First-principles data

## Os-Al compound OsAl [Pm-3m], osmium diffusion via vacancies, self-diffusion, chemical potentials bounded by the elemental phases or spontaneous vacancy formation, competing compounds not considered
RPBE on r2SCAN geometries results
remark: the same calculation in r2SCAN missed its lab check; an upper bound; diffusion in real samples may be far faster
Os-rich activation energy for diffusion via equilibrium vacancies: 3.97 eV
Al-rich activation energy for diffusion via equilibrium vacancies: 3.25 eV

## tantalum carbide Ta$_{2}$C [P-3m1], vacancy-assisted iridium migration, Ta sublattice, paired with V_Ta, rich limits at the elemental references or the onset of spontaneous vacancy formation, other compounds not considered
optB86b-vdW on r2SCAN geometries results
remark: the same calculation in r2SCAN missed its lab check; diffusion in real samples may be far faster
Ta-rich activation energy for diffusion via equilibrium vacancies: 7.42 eV
C-rich activation energy for diffusion via equilibrium vacancies: 6.42 eV

## Re [P6$_{3}$/mmc], vacancy-assisted gold migration, Re-site substitutional–vacancy pair, vacancy also on the Re site
DFT (r2SCAN) results
remark: this method missed its lab check on differences between solutes
intrinsic diffusion activation energy (equilibrium vacancies): 4.91 eV
diffusion activation energy at constant vacancy concentration: 1.65 eV

## ZrSi2 [Cmcm], Pt migration by the vacancy mechanism, on Si's site, paired with a vacancy of Si, axes c < a < b, rich limits set by the pure elements or spontaneous vacancies, ignoring other compounds
DFT (r2SCAN) results
remark: this method missed its lab check; diffusion in real samples may be far faster
Zr-rich activation energy for diffusion via equilibrium vacancies: 1.94 eV
Si-rich activation energy for diffusion via equilibrium vacancies: 2.73 eV

## ruthenium silicide RuSi [Pm-3m], vacancy-assisted platinum migration, Ru sublattice, paired with V_Ru, rich limits at the elemental references or the onset of spontaneous vacancy formation, other compounds not considered
DFT (r2SCAN) results
remark: this method missed its lab check; may not be converged with the cell's size; an upper bound; diffusion in real samples may be far faster
Ru-rich activation energy for diffusion via equilibrium vacancies: 4.58 eV
Si-rich activation energy for diffusion via equilibrium vacancies: 4.32 eV

## VN [P-6m2], Hf migration by the vacancy mechanism, on V's site, paired with a vacancy of V, rich limits set by the pure elements or spontaneous vacancies, ignoring other compounds
DFT (r2SCAN) results
remark: this method missed its lab check; a structure wasn't relaxed in its final electronic state; diffusion in real samples may be far faster
V-rich activation energy for diffusion via equilibrium vacancies: 6.45 eV
N-rich activation energy for diffusion via equilibrium vacancies: 3.74 eV

## Al-Sc compound Al$_{3}$Sc [Pm-3m], vacancy-assisted hafnium migration, Hf_Al + V_Al start, lowest-energy pair with Hf on the Sc site, rich limits from the elemental phases or spontaneous vacancy formation, competing phases ignored
optB86b-vdW on r2SCAN geometries results
remark: the same calculation in r2SCAN missed its lab check; an upper bound; diffusion in real samples may be far faster
Al-rich activation energy for diffusion via equilibrium vacancies: 2.42 eV
Sc-rich activation energy for diffusion via equilibrium vacancies: 1.78 eV

## Ag [Fm-3m], vacancy-assisted cadmium migration, Ag-site substitutional–vacancy pair, vacancy also on the Ag site
DFT (r2SCAN) results
remark: this method missed its lab check on differences between solutes
intrinsic diffusion activation energy (equilibrium vacancies): 1.40 eV
diffusion activation energy at constant vacancy concentration: 0.56 eV

## titanium silicide TiSi$_{2}$ [Cmcm], vacancy-assisted magnesium migration, Si-site substitution plus Si vacancy, a < c < b cell convention, element-rich limits at the elemental phases or spontaneous vacancy onset, ignoring other compounds
RPBE on r2SCAN geometries results
remark: the same calculation in r2SCAN missed its lab check; diffusion in real samples may be far faster
Ti-rich activation energy for diffusion via equilibrium vacancies: 0.65 eV
Si-rich activation energy for diffusion via equilibrium vacancies: 1.34 eV

## titanium silicide Ti$_{5}$Si$_{3}$ [P6$_{3}$/mcm], vacancy-assisted magnesium migration, Ti sublattice, paired with V_Ti, rich limits at the elemental references or the onset of spontaneous vacancy formation, other compounds not considered
DFT (r2SCAN) results
remark: this method missed its lab check; a structure wasn't relaxed in its final electronic state; diffusion in real samples may be far faster
Ti-rich activation energy for diffusion via equilibrium vacancies: 5.60 eV
Si-rich activation energy for diffusion via equilibrium vacancies: 4.30 eV

## MoP [P-6m2], Ge migration by the vacancy mechanism, on Mo's site, paired with a vacancy of Mo, rich limits set by the pure elements or spontaneous vacancies, ignoring other compounds
DFT (r2SCAN) results
remark: this method missed its lab check; a structure wasn't relaxed in its final electronic state; an upper bound; diffusion in real samples may be far faster
Mo-rich activation energy for diffusion via equilibrium vacancies: 5.73 eV
P-rich activation energy for diffusion via equilibrium vacancies: 4.32 eV

## RuTi [Pm-3m], Ca migration by the vacancy mechanism, starting from Ca on Ru's site and a vacancy of Ru, whose lowest pair has Ca moved to Ti's site, rich limits set by the pure elements or spontaneous vacancies, ignoring other compounds
PBEsol on r2SCAN geometries results
remark: the same calculation in r2SCAN missed its lab check; a structure wasn't relaxed in its final electronic state; may not be converged with the cell's size; an upper bound; diffusion in real samples may be far faster
Ru-rich activation energy for diffusion via equilibrium vacancies: 6.54 eV
Ti-rich activation energy for diffusion via equilibrium vacancies: 5.03 eV

## niobium nitride Nb$_{4}$N$_{3}$ [I4/mmm], vacancy-assisted nickel migration, Nb sublattice, paired with V_Nb, rich limits at the elemental references or the onset of spontaneous vacancy formation, other compounds not considered
optB86b-vdW on r2SCAN geometries results
remark: the same calculation in r2SCAN missed its lab check; a lower path may be missing; diffusion in real samples may be far faster
Nb-rich activation energy for diffusion via equilibrium vacancies: 4.99 eV
N-rich activation energy for diffusion via equilibrium vacancies: 2.98 eV

## rhodium silicide RhSi [Pnma], vacancy-assisted palladium migration, substitutional on the Si site, paired with a Si vacancy, b < a < c setting, chemical potentials limited by the elemental phases or spontaneous vacancy formation, competing compounds neglected
DFT (r2SCAN) results
remark: this method missed its lab check; diffusion in real samples may be far faster
Rh-rich activation energy for diffusion via equilibrium vacancies: 1.57 eV
Si-rich activation energy for diffusion via equilibrium vacancies: 3.26 eV

## Rh-Al compound RhAl [Pm-3m], vacancy-assisted cadmium migration, Al sublattice, paired with V_Al, rich limits at the elemental references or the onset of spontaneous vacancy formation, other compounds not considered
PBEsol on r2SCAN geometries results
remark: the same calculation in r2SCAN missed its lab check; diffusion in real samples may be far faster
Rh-rich activation energy for diffusion via equilibrium vacancies: 2.30 eV
Al-rich activation energy for diffusion via equilibrium vacancies: 4.23 eV

## zirconium nitride ZrN [Fm-3m], vacancy-assisted beryllium migration, N sublattice, paired with V_N, rich limits at the elemental references or the onset of spontaneous vacancy formation, other compounds not considered
RPBE on r2SCAN geometries results
remark: the same calculation in r2SCAN missed its lab check; diffusion in real samples may be far faster
Zr-rich activation energy for diffusion via equilibrium vacancies: 3.03 eV
N-rich activation energy for diffusion via equilibrium vacancies: 5.00 eV